Simulation summary

WTe2 (tungsten telluride) [No. 64] by rev-vdW-DF2 -> reflectance at 589 nm 53.40 %, index of refraction at 589 nm 3.153, optical extinction coefficient at a wavelength of 589 nm 3.134, index of refraction at 193 nm 1.842, optical extinction coefficient at a wavelength of 193 nm 2.136
NiRu7 [No. 187], -1.5% (10-10) biaxial strain, out-of-plane dimension fixed by DFT-PBEsol -> reflectance at 589 nm 69.31 %, index of refraction at 589 nm 4.964, optical extinction coefficient at a wavelength of 589 nm 5.397, index of refraction at 193 nm 0.797, optical extinction coefficient at a wavelength of 193 nm 2.730